| formula | symmetry | system | functional | remark | result |
|---|---|---|---|---|---|
| TaNb$_3$Pt | Cm, #8 | - | PBEsol | - | bulk modulus 214 GPa |
| Ca$_4$Bi$_6$O$_{13}$ | Amm2, #38 | - | HSE06 | - | maximum distance from O to its first-shell neighbors 2.453 Å |
| Na$_2$SnZrSe$_3$S | Pm, #6 | - | HSE06 | - | average electron effective mass 0.64 m_e |
| Nb2AsP | R3m | - | PBEsol | - | density of states N(E) averaged over approximately E$_F$ ± 0.2 eV 0.798 states/eV per atom; average electron speed at the Fermi level 4.460 10⁵ m/s; shear modulus (VRH average) 72.67 GPa; Young's modulus E in the Hill approximation 191.2 GPa; c$_{11}$ 241.4 GPa; c$_{12}$ 97.81 GPa |
| Fr$_2$MnI$_5$Cl | I4mm, #107 | - | PBEsol+U | - | total magnetic moment per atom 0.34 μB/atom |
| BaSrMgB$_2$S$_6$ | Cm, #8 | - | PBEsol | doubtful | hole effective mass m$_h$* harmonically averaged over directions 0.653 m_e |
| Cd$_4$HgSSe$_4$ | R3m, #160 | +1.6% (0001) biaxial strain | r²SCAN | - | calculated VBM–CBM gap 0.49 eV |
| CoPb$_2$I$_6$ | C2/m, #12 | - | HSE06 | - | calculated VBM–CBM gap 2.25 eV |
| Al2Ga2TeSe2S | Pm | - | PET-MAD-S 1.6+D3(BJ) (machine-learned potential) | - | shear modulus (VRH average) 17.69 GPa; Young's modulus E in the Hill approximation 44.14 GPa; Γ-point frequency of the computational cell's topmost phonon branch 403.3 cm^-1; formation energy referenced to the Pm phases of Ga$_4$TeSe$_2$S and Al$_4$TeSe$_2$S -27.88 meV/atom; Poisson's ratio (Voigt–Reuss–Hill average) 0.247 |
| Nb$_2$MoCo | P4/mmm, #123 | +3.6% [001] uniaxial strain, lateral dimensions fixed | r2SCAN+rVV10 | - | density of states N(E) averaged over approximately E$_F$ ± 0.2 eV 0.654 states/eV per atom; average electron speed at the Fermi level 3.740 10⁵ m/s; spin polarization near the Fermi level 48.37 %; largest on-site spin moment 1.658 Bohr magnetons |
| MgCdZnTe2Se | C2 | - | r²SCAN | - | calculated VBM–CBM gap 1.74 eV |
| BaSiP$_2$O$_8$ | C2/m, #12 | external pressure of 1.5 GPa | BEEF-vdW | - | cell volume per atom 12.7 Å³/atom |
| SrPd$_4$In | F$\bar{4}$3m, #216 | - | PET-OMat-S (machine-learned potential) | - | cell volume per atom 19.4 Å³/atom |
| Zr$_2$MoMg | P4/mmm, #123 | - | PBEsol+DMFT | - | largest paramagnetic-state d-shell local moment at long times 0.091 Bohr magnetons; largest equal-time local magnetic moment of any d shell 1.722 Bohr magnetons; mass enhancement factor 1.039 |
| LiNbCu$_4$ | F$\bar{4}$3m, #216 | - | HSE06 | without LO-TO splitting | highest phonon wavenumber at q = 0 (without LO–TO splitting) 363 cm^-1 |
| Zr$_2$VB$_4$ | Immm, #71 | - | PET-OMAD-S (machine-learned potential) | - | lowest optical-branch frequency at the BZ center (negative for an imaginary mode) 180.4 cm^-1 |
| ScAgS$_2$ | C2, #5 | - | PET-OMAD-S (machine-learned potential) | without LO-TO splitting | highest phonon wavenumber at q = 0 (without LO–TO splitting) 318 cm^-1 |
| Sr$_2$Y | I4/mmm, #139 | - | HSE06 | - | average electron speed at the Fermi level 2.265 10⁵ m/s |
| Nb$_4$Rh$_4$Ga$_2$BiSb | I$\bar{4}$, #82 | - | HSE06 | - | cell volume per atom 18.6 Å³/atom |
| SrCaPtZn | F$\bar{4}$3m, #216 | - | PET-MAD-S 1.6 (machine-learned potential) | - | ΔH$_f$ -0.53 eV per atom |
| SrAlF$_6$ | Fm$\bar{3}$m, #225 | - | mBEEF | - | cell volume per atom 18.7 Å³/atom |
| BaPdGa | P$\bar{6}$m2, #187 | - | HISS | - | bulk modulus 45 GPa |
| ReFeNi | P3m1 | - | HSE06 | not the ground state | density of states N(E) averaged over approximately E$_F$ ± 0.2 eV 0.672 states/eV per atom; spin polarization near the Fermi level -40.38 %; largest on-site spin moment 3.473 Bohr magnetons |
| PtTe2 | P-3m1 | +2.25% shear strain between [1-100] and [11-20] | WC | - | density of states N(E) averaged over approximately E$_F$ ± 0.2 eV 0.421 states/eV per atom; average electron speed at the Fermi level 5.150 10⁵ m/s |